DFT results

BEEF-vdW + harmonic transition-state theory on rescaled rev-vdW-DF2 geometries and vibrations gives carbon outdiffusion at the molybdenum (100) surface (1.3 C atoms/nm², from the most stable subsurface site within 2.15 Å of the surface to the most stable surface site) (remark: the same calculation in rev-vdW-DF2 missed its lab check) a log10 k (k in s⁻¹) at 200 °C of -9.2, a log10 k (k in s⁻¹) at 300 °C of -5.3 and a log10 k (k in s⁻¹) at 400 °C of -2.5.

r2SCAN+rVV10 + harmonic transition-state theory on rescaled rev-vdW-DF2 geometries and vibrations predicts that C diffusion into the stepped Ru(10-15) surface (1.0 C atoms per nm², from the lowest-energy adsorption site to the lowest-energy subsurface site at depth ≤ 2.15 Å) (remark: the same calculation in rev-vdW-DF2 missed its lab check; a lower route may have been missed) has a log10 k (k in s⁻¹) at 200 °C of 2.6, a log10 k (k in s⁻¹) at 300 °C of 4.4 and a log10 k (k in s⁻¹) at 400 °C of 5.6.

transition-state theory on r2SCAN+rVV10 gives the reaction Nb-O + H2 → Nb-H + H-O of one molecule with one Nb-O bond in amorphous-phase Nb2O5 (one representative site, d(Nb–O) = 2 Å, ∠Nb–O–Nb = 163°, attacked Nb bound to 6 O, leaving O to 2 Nb) (remark: not checked against measurements; a learned potential made the glass; the search is unsure in glasses with a metal; reducing the cations instead may be far more favourable; rough, as the saddle's unstable mode wasn't resolved; the attacked bond doesn't fully break; a higher saddle may lie on the way; no tunnelling or back reaction) a log₁₀ k (k in s⁻¹, from the reactant complex, 400 °C) of 2.4, a log10 of the reaction rate per bond in s⁻¹ at 400 °C, in equilibrium with the gas at 1 bar of -7.6, a log₁₀ k (k in s⁻¹, from the reactant complex, 900 °C) of 6.3 and a log10 of the reaction rate per bond in s⁻¹ at 900 °C, in equilibrium with the gas at 1 bar of -1.9.

transition-state theory on r2SCAN+rVV10 gives the reaction Si-O + H2S → Si-SH + H-O of one molecule with one Si-O bond in OSG (SiCOH) with one methyl group per Si atom (modeled as Si22C22O33H66) (scissile bond of 1.64 Å chosen to give a low-energy transition structure, attacked Si center bearing 3 O and 1 C, departing O 2-fold coordinated by Si with a bond angle of 127°) (remark: not checked against measurements; the glass is a bond-switching model; may be several orders of magnitude too high; rough, as the saddle's unstable mode wasn't resolved; no tunnelling or back reaction) a log₁₀ k (k in s⁻¹, from the reactant complex, 25 °C) of -19.6 and a log10 of the reaction rate per bond in s⁻¹ at 25 °C, in equilibrium with the gas at 1 bar of -19.9.

transition-state theory on r2SCAN+rVV10 gives the reaction B-C + CH3OH → B-OCH3 + H-C of one molecule with one B-C bond in Si28B24N54C8H10 model of amorphous SiBCN with 8 at.% hydrogen (one 1.53 Å B-C bond singled out for a low TS, attacked B center bearing 2 N and 1 C, outgoing C attached to 2 B and 2 Si with its other bonds 86°, 113° and 129° from the one that breaks) (remark: not checked against measurements; the glass is a bond-switching model; this glass's gap and easiest reactions may be those of defects; no tunnelling or back reaction) a log₁₀ k (k in s⁻¹, from the reactant complex, 400 °C) of 1.1, a log10 of the reaction rate per bond in s⁻¹ at 400 °C, in equilibrium with the gas at 1 bar of -3.8, a log₁₀ k (k in s⁻¹, from the reactant complex, 900 °C) of 5.5 and a log10 of the reaction rate per bond in s⁻¹ at 900 °C, in equilibrium with the gas at 1 bar of -0.4.

rev-vdW-DF2 + harmonic transition-state theory gives indiffusion of atomic oxygen at the aluminum/ruthenium-terminated RuAl(110) surface (1.3 O atoms per nm², from the lowest-energy adsorption site to the lowest-energy subsurface site at depth ≤ 2.15 Å) (remark: not checked against measurements) a log10 k (k in s⁻¹) at 200 °C of -8.8, a log10 k (k in s⁻¹) at 300 °C of -5.0 and a log10 k (k in s⁻¹) at 400 °C of -2.3.

BEEF-vdW + harmonic transition-state theory on rescaled rev-vdW-DF2 geometries and vibrations predicts that H in-diffusion at the Mo/Si-terminated tetragonal MoSi2(110) surface (1.9 H/nm², most stable surface site → most stable subsurface site within the top 2.15 Å, no tunneling correction) (remark: not checked against measurements) has a log10 k (k in s⁻¹) at 200 °C of -2.6, a log10 k (k in s⁻¹) at 300 °C of 0.1 and a log10 k (k in s⁻¹) at 400 °C of 1.9.

rev-vdW-DF2 + harmonic transition-state theory gives inward diffusion of N at the W(110) surface (the most weakly bound atom of an adsorbed layer of 10.5 N atoms/nm² (6 per cell), with the others left on the surface, from its most stable site on the surface to that up to 2.15 Å deep) (remark: not checked against measurements; the saddle leads to a state with another adatom moved) a log10 k (k in s⁻¹) at 200 °C of -5.4, a log10 k (k in s⁻¹) at 300 °C of -2.2 and a log10 k (k in s⁻¹) at 400 °C of 0.0.

r2SCAN+rVV10 + harmonic transition-state theory on rescaled rev-vdW-DF2 geometries and vibrations gives outward diffusion of N at the Al/Ni-terminated NiAl(110) surface (the most weakly bound atom of an adsorbed layer of 5.7 N atoms/nm² (4 per cell), with the others left on the surface, from its most stable site 2.15 to 4.3 Å deep to that up to 2.15 Å deep) (remark: not checked against measurements) a log10 k (k in s⁻¹) at 200 °C of 12.4, a log10 k (k in s⁻¹) at 300 °C of 12.5 and a log10 k (k in s⁻¹) at 400 °C of 12.6.

RPBE + harmonic transition-state theory on rescaled rev-vdW-DF2 geometries and vibrations gives phosphorus outdiffusion at the palladium (111) surface (1.7 × 10¹⁴ P atoms/cm², migration from the most favorable site 2.15–4.3 Å deep to the most favorable one no deeper than 2.15 Å) (remark: not checked against measurements) a log10 k (k in s⁻¹) at 200 °C of -9.5, a log10 k (k in s⁻¹) at 300 °C of -5.6 and a log10 k (k in s⁻¹) at 400 °C of -2.9.

transition-state theory on r2SCAN+rVV10 gives the reaction In-O + NH3 → In-NH2 + H-O of one molecule with one In-O bond in amorphous-phase In2O3 (one typical site: 2.16 Å bond, attacked In with 6 O neighbors, leaving O with 4 In neighbors, angles to the bond 100°, 110° and 127°) (remark: not checked against measurements; a learned potential made the glass; other bonds change too; the search is unsure in glasses with a metal; includes the molecule's move from another atom, where it may react more easily; no tunnelling or back reaction) a log₁₀ k (k in s⁻¹, from the reactant complex, 400 °C) of 10.2 and a log₁₀ k (k in s⁻¹, from the reactant complex, 900 °C) of 11.4.

rev-vdW-DF2 + harmonic transition-state theory gives O migration (inward) at NbSi2(10-12) (Si termination) (initial state: most stable surface site, final state: most stable subsurface site down to 2.15 Å, moving atom: the most weakly adsorbed of 10 O per cell (9.8 nm⁻²), others remain adsorbed) (remark: not checked against measurements; the layer reconstructs the surface, and other reconstructions may be lower; metastable, as a structure with one of the layer's atoms under the surface lies lower; the saddle leads to a state with another adatom moved) a log10 k (k in s⁻¹) at 200 °C of -11.3, a log10 k (k in s⁻¹) at 300 °C of -7.1 and a log10 k (k in s⁻¹) at 400 °C of -4.1.

BEEF-vdW + harmonic transition-state theory on rescaled rev-vdW-DF2 geometries and vibrations gives outward N diffusion at Ti5Si3(0001) (Si/Ti termination) (weakest-bound of 2 N adatoms per supercell (4.2 atoms/nm²), from its preferred site 2.15 to 4.3 Å below the surface to its preferred subsurface site in the top 2.15 Å, others still adsorbed) (remark: not checked against measurements) a log10 k (k in s⁻¹) at 200 °C of -21.5, a log10 k (k in s⁻¹) at 300 °C of -15.5 and a log10 k (k in s⁻¹) at 400 °C of -11.3.

transition-state theory on r2SCAN+rVV10 predicts that the reaction Te-O + NH3 → Te-NH2 + H-O of one molecule with one Te-O bond in amorphous-phase TeO2 (one representative site, d(Te–O) = 1.99 Å, ∠Te–O–Te = 126°, attacked Te bound to 4 O, leaving O to 2 Te) (remark: not checked against measurements; a learned potential made the glass; may be several orders of magnitude too high; a higher saddle may lie on the way; no tunnelling or back reaction) has a log₁₀ k (k in s⁻¹, from the reactant complex, 25 °C) of -8.8 and a log10 of the reaction rate per bond in s⁻¹ at 25 °C, in equilibrium with the gas at 1 bar of -14.3.

transition-state theory on r2SCAN+rVV10 predicts that the reaction Al-O + NH3 → Al-NH2 + H-O of one molecule with one Al-O bond in amorphous Al2SiO5 (at one 1.72 Å bond picked for a low transition state and for a low product, with the attacked Al bonded to 4 O, and the leaving O to 2 Al at an angle of 169° to the bond) (remark: not checked against measurements; a learned potential made the glass; other bonds change too; the search is unsure in glasses with a metal; includes the molecule's move from another atom, where it may react more easily; the attacked bond doesn't fully break; no tunnelling or back reaction) has a log₁₀ k (k in s⁻¹, from the reactant complex, 400 °C) of 2.7 and a log₁₀ k (k in s⁻¹, from the reactant complex, 900 °C) of 7.0.

transition-state theory on r2SCAN+rVV10 predicts that the reaction La-O + H2 → La-H + H-O of one molecule with one La-O bond in amorphous-phase La2Si2O7 (attack at La in 8-fold O coordination, breaking a typical 2.64 Å bond to O, which has 1 Si and 3 La nearest neighbors and bond angles of 94°, 98° and 113° with that bond) (remark: not checked against measurements; a learned potential made the glass; other bonds change too; may be several orders of magnitude too high; the search is unsure in glasses with a metal; the attacked bond doesn't fully break; no tunnelling or back reaction) has a log₁₀ k (k in s⁻¹, from the reactant complex, 25 °C) of -22.0 and a log10 of the reaction rate per bond in s⁻¹ at 25 °C, in equilibrium with the gas at 1 bar of -30.3.